- hydroxylated α-cristobalite SiO2(101) (single silanols, 4.9 OH/nm²), band of the O-H stretch of hydrogen-bonded OH bonded to Si (one mode per cell) at the reacting site after the step O-Mo(NMe2)3* → O-MoH(NMe2)2* + MeN=CH2 (earlier: Mo(NMe2)4 binds at O-H and loses NMe2 as HNMe2), slab model with a cell area of 1.6 nm²: DFT (PBEsol) (remark: such values missed their lab check in r2SCAN+rVV10; the product may have lower forms) harmonic wavenumber 3251 cm-1
- TiN(111) with one monolayer of O continuing the lattice at the next N sites, every third O carrying H, loss peak (mostly the O-H stretch of OH bonded to three Ti) in the infrared difference spectrum (after less before, reacting groups only, field normal to the surface, 20 cm-1 line width) of the step O-H* + SiMe3(NMe2) → O-SiMe3* + HNMe2, slab model with a cell area of 0.9 nm²: r2SCAN+rVV10 (remark: such values missed their lab check in r2SCAN+rVV10; an idealized termination; the product may have lower forms) harmonic wavenumber 3777 cm-1
- W(110) with a (2×1) half-layer of O in threefold hollows, band of the W-O stretch of O bonded to Hf and three W (the 2nd highest in wavenumber of 3 such; one mode per cell) at the reacting site after the step HfCl4 → HfCl3* + Cl*, slab model with a cell area of 1.1 nm²: DFT (PBEsol) (remark: such values missed their lab check in r2SCAN+rVV10; the product may have lower forms) harmonic wavenumber 520 cm-1
- bare Ru(0001), band of the Al-O stretch of O bonded to Al, C and Ru (one mode per cell) at the reacting site after the step AlMe2(OiPr) → AlMe(OiPr)* + Me*, 1.0 nm² cell: r2SCAN+rVV10 (remark: such values missed their lab check in r2SCAN+rVV10; the product may have lower forms) harmonic wavenumber 515 cm-1
- zinc-blende GaAs in F-43m, O on As's site next to interstitial H, charge +2, Cs symmetry, local vibrational mode: the 2nd highest of 5, a bend or wag of H across its bond to O: r2SCAN meta-GGA harmonic wavenumber 991 cm-1, harmonic wavenumber (64-site cell, one k-point) 1002 cm-1, harmonic wavenumber (D in place of the defect's H) 719 cm-1, harmonic wavenumber (¹⁸O in place of ¹⁶O at the defect's O) 989 cm-1
- amorphous InGaZnO4 surface carrying 6.9 × 10¹⁴ OH/cm², band of the Hf-O stretch of OH bonded to Hf and In (mixed with the bend of OH bonded to Ga and In; one mode per cell) at the reacting site before the step O-H* + O-HfCl3* → (O)2HfCl2* + HCl (earlier: HfCl4 binds at O-H and loses Cl as HCl), slab model with a cell area of 1.2 nm²: r2SCAN+rVV10 (remark: such values missed their lab check in r2SCAN+rVV10; one small patch, and a learned potential made the glass) harmonic wavenumber 529 cm-1
- zinc-blende CdTe in F-43m, F on Te's site, charge +1, C2v symmetry, local vibrational mode: the 2nd highest of 2: PBEsol at r2SCAN's lattice harmonic wavenumber (64-site cell, one k-point) 194 cm-1
- polar orthorhombic HfO2 in Pca21, complex formed by substitutional C on the O site and substitutional Si on the Hf site, charge +2, at a 4-fold site of O, C1 symmetry, local vibrational mode: the highest of 3, shared by the defect's C and Si: RPBE at r2SCAN's lattice (remark: its lab check passed, but had no case like this; the structure may be metastable in r2SCAN) harmonic wavenumber (96-site cell, one k-point) 945 cm-1
- β-Si3N4(0001) with 6.0 NH2 and 6.0 NH per nm², band of the scissor of NH2 bonded to Hf (mixed with the scissor of NH2 bonded to Hf and Si; 2 modes per cell) at the reacting site after the step N-HfCl(NH2)2* + NH3 → N-Hf(NH2)3* + HCl (earlier: HfCl4 binds at N-H and loses Cl as HCl, then NH3 replaces the grafted group's Cl with NH2, releasing HCl (twice)), 1.5 nm² cell: rev-vdW-DF2 (remark: such values missed their lab check in r2SCAN+rVV10; the product may have lower forms) harmonic wavenumber (intensity-weighted mean) 1494 cm-1
- wurtzite GaN in P63mc, Cd on Ga's site next to Si on Ga's site, charge 0, C1 symmetry, local vibrational mode: the 2nd highest of 10 found about its light atoms, mainly a stretch of N-Si: PBEsol at r2SCAN's lattice (remark: the defect has a further local mode, which wasn't calculated; may lie within the host's longitudinal optical band) harmonic wavenumber 761 cm-1
- tetragonal rutile SnO2, complex formed by substitutional Ga on the Sn site and substitutional N on the O site, charge +4, C1 symmetry, local vibrational mode: the 2nd highest of 4 found about its light atoms, an asymmetric O-N-O stretch: r2SCAN meta-GGA (remark: its lab check passed, but had no case like this) harmonic wavenumber 1159 cm-1, harmonic wavenumber (¹⁵N in place of ¹⁴N at the defect's N) 1133 cm-1, harmonic wavenumber (¹⁸O in place of ¹⁶O at an O 1.27 Å from the defect's N) 1143 cm-1
- AlN(10-10) with 1 ML OH atop surface Al and 1 ML H atop surface N (one per site), band of the O-H stretch of weakly hydrogen-bonded OH bonded to Al (one mode per cell) at the reacting site after the step O-H* + HfCl4 → O-HfCl3* + HCl, slab model with a cell area of 0.9 nm²: HSE06-D3(BJ) (remark: the product may have lower forms) harmonic wavenumber 3885 cm-1
- beta-Ga2O3 in C2/m, complex formed by substitutional Al on the Ga site and the O self-interstitial, charge 0, at a 6-fold site of Ga and a 3-fold site of O, C1 symmetry, local vibrational mode: the only one, mainly a stretch of O-O: HSE06 at r2SCAN's lattice (remark: its lab check passed, but had no case like this) harmonic wavenumber (80-site cell, one k-point) 1092 cm-1
- bare Mo(110), band of the rock of CH2 bonded to C and Ru (mixed with the rock of CH3 bonded to C; C-C stretch of CH3 bonded to C; the higher in wavenumber of 2 such; one mode per cell) at the reacting site after the step Ru(dmbd)(CO)3 → Ru(dmbd)(CO)2* + CO* (dmbd = 2,3-dimethylbutadiene), 1.1 nm² cell: rev-vdW-DF2 (remark: such values missed their lab check in r2SCAN+rVV10; the product may have lower forms) harmonic wavenumber 1169 cm-1
- hydroxylated α-Al2O3(0001), with 15.3 bridging OH per nm², band of the bend of OH bonded to two Al (mixed with the rock of CH3 bonded to Al; the 4th highest in wavenumber of 4 such; one mode per cell) at the reacting site after the step O-SiMe3* + AlMe3 → O-AlMe2* + SiMe4 (earlier: SiMe3(NMe2) binds at O-H and loses NMe2 as HNMe2), 1.4 nm² cell: DFT (PBEsol) (remark: such values missed their lab check in r2SCAN+rVV10; the product may have lower forms; less sure, as it couples to atoms that were held) harmonic wavenumber 648 cm-1
- HfZrO4 in Pc, Si on Hf's site next to Si on Hf's site, polar orthorhombic phase, Hf and Zr in alternate (001) planes, charge 0, C1 symmetry, local vibrational mode: the highest of 3 found about its light atoms, mostly of atoms other than the defect's Si and Si: RPBE at r2SCAN's lattice (remark: its lab check passed, but had no case like this; may lie within the host's longitudinal optical band) harmonic wavenumber (96-site cell, one k-point) 821 cm-1
- CuAu-I ordered InGaAs2 in P-4m2, Si on Ga's site next to Zn on Ga's site, In and Ga in alternate (001) planes (the real alloy is mostly random), charge 0, Cs symmetry, local vibrational mode: the highest of 3: PBEsol at r2SCAN's lattice harmonic wavenumber (64-site cell, one k-point) 364 cm-1
- 4H-SiC in P63mc, complex formed by substitutional Mg on the Si site and antisite Si on the C sublattice, 4H polytype, charge +3, Cs symmetry, local vibrational mode: the 2nd highest of 4, mostly of atoms other than the defect's Si, in a phonon gap: RPBE at r2SCAN's lattice (remark: its lab check passed, but had no case like this) harmonic wavenumber 665 cm-1
- clean Cu(111) surface, band of the C-O stretch of CO bonded to Mo (the higher in wavenumber of 2 such; one mode per cell) at the reacting site after the step Mo(CO)6 → Mo(CO)5* + CO*, slab model with a cell area of 0.9 nm²: DFT (PBEsol) (remark: such values missed their lab check in r2SCAN+rVV10; the product may have lower forms) harmonic wavenumber 2070 cm-1
- cubic Y2O3 in Ia-3, complex formed by substitutional Al on the Y site and the O self-interstitial, charge -2, C1 symmetry, local vibrational mode: the 3rd highest of 5, mainly a stretch of O-Al: HSE06 at r2SCAN's lattice (remark: its lab check passed, but had no case like this) harmonic wavenumber 702 cm-1
- cubic InP in F-43m, complex formed by antisite P on the In sublattice and antisite P on the In sublattice, charge 0, C1 symmetry, local vibrational mode: the 2nd highest of 15 found about its light atoms: HSE06 at r2SCAN's lattice (remark: further local modes may be missing) harmonic wavenumber (64-site cell, one k-point) 413 cm-1
- Ge(111), with one H on each top Ge atom, band of the rock of CH3 bonded to Si (the 3rd highest in wavenumber of 3 such; one mode per cell) at the reacting site after the step Ge-H* + SiMe3(NMe2) → Ge-SiMe3* + HNMe2, 1.2 nm² cell: rev-vdW-DF2 (remark: the product may have lower forms) harmonic wavenumber 669 cm-1
- clean Ir(111) surface, band of the bend of CH bonded to two C and Ru (mixed with the C-C stretch of CH bonded to two C and Ru; the 3rd highest in wavenumber of 6 such; 2 modes per cell) at the reacting site after the step RuCp2 → Ru(C5H5)* + C5H5*, slab model with a cell area of 1.0 nm²: DFT (PBEsol) (remark: such values missed their lab check in r2SCAN+rVV10; the product may have lower forms) harmonic wavenumber (intensity-weighted mean) 1038 cm-1
- sinoite (Si2N2O), substitutional B on the Si site, charge +1, C1 symmetry, local vibrational mode: the highest of 3, in a phonon gap: r2SCAN meta-GGA (remark: its lab check passed, but had no case like this) harmonic wavenumber 851 cm-1, harmonic wavenumber (¹⁰B in place of ¹¹B at the defect's B) 859 cm-1
- clean Ni(111) surface, band of the Ni-O stretch of O bonded to Mo and Ni (2 modes per cell) at the reacting site after the step MoO2Cl2 → MoO2Cl* + Cl*, slab model with a cell area of 0.8 nm²: r2SCAN+rVV10 (remark: such values missed their lab check in r2SCAN+rVV10; the product may have lower forms) harmonic wavenumber (intensity-weighted mean) 344 cm-1
- wurtzite ZnO in P63mc, N on O's site next to Si on Zn's site, charge +1, Cs symmetry, local vibrational mode: the 2nd highest of 10: HSE06 at r2SCAN's lattice (remark: its lab check passed, but had no case like this) harmonic wavenumber 784 cm-1
- 2H-WSe2, complex formed by substitutional Nb on the W site and an interstitial H atom, 2H polytype, at the measured lattice, charge 0, C2v symmetry, local vibrational mode: the 3rd highest of 4: RPBE harmonic wavenumber 737 cm-1
- otherwise H-covered Si(001)-2×1, band of the C-Si stretch of SiH3 bonded to C (mixed with the symmetric Si-C stretch of C bonded to four Si; one mode per cell) at the reacting site after the step Si2H6(g) → SiH3* + SiH3* (at the two atoms of one dimer (bare Si and bare C)), 2.4 nm² cell: DFT (PBEsol) (remark: the product may have lower forms) harmonic wavenumber 769 cm-1
- one-third dissociated H2S monolayer on zinc-blende ZnS(110) (one molecule per surface Zn, fragments SH and H), gain peak (mostly the symmetric S-H stretch of hydrogen-bonded SH2 bonded to Zn) in the infrared difference spectrum (after less before, reacting groups only, field normal to the surface, 20 cm-1 line width) of the step S-H* + MoO2Cl2 → S-MoO2Cl* + HCl, slab model with a cell area of 1.2 nm²: r2SCAN+rVV10 (remark: the product may have lower forms) harmonic wavenumber 2370 cm-1
- bare Rh(111), band of the symmetric Rh-C stretch of CH3 bonded to two Rh (one mode per cell) at the reacting site after the step AlMe3 → AlMe2* + Me*, 1.0 nm² cell: r2SCAN+rVV10 (remark: such values missed their lab check in r2SCAN+rVV10; the product may have lower forms) harmonic wavenumber 449 cm-1, harmonic wavenumber with D in place of H 424 cm-1